DFT results

## thermal ALD of Ru on Ru(10-15) from alternating pulses of (EtCp)2Ru and CH<sub>3</sub>OH, doses: 10 Pa for 2 s then 100 Pa for 10 s, with 5 s purges
a mean-field microkinetic model on r²SCAN+rVV10//rev-vdW-DF2 (worse than guessing on published processes) results
remark: this model missed its lab check; every site acts as a step edge in the model; the precursor already loosens a ligand as it lands; the model has no sink for the precursor's carbon, so any that stays limits growth; no growth of Ru, with solid C favoured; that may be false, as this functional puts deposition too far uphill
net per-cycle Ru growth at 100 °C: 0.00 atoms/nm²
net per-cycle Ru growth at 200 °C: 0.00 atoms/nm²
net per-cycle Ru growth at 300 °C: 0.00 atoms/nm²
net per-cycle Ru growth at 400 °C: 0.00 atoms/nm²

## thermal ALD of RuSi on Ru/Si-terminated CsCl-type RuSi(110) from Ru(tmm)(CO)3, then SiH3N(CH3)2, doses: 10 Pa for 2 s then 100 Pa for 10 s, with 5 s purges, tmm: trimethylenemethane
a mean-field microkinetic model on r²SCAN+rVV10//rev-vdW-DF2 (worse than guessing on published processes) results
remark: this model missed its lab check; the model has no sink for the precursor's carbon, so any that stays limits growth; no growth of RuSi, with solid SiC favoured; that may be false, as this functional puts deposition too far uphill
net per-cycle Ru growth at 200 °C: 0.00 atoms/nm²
net per-cycle Si growth at 200 °C: 0.00 atoms/nm²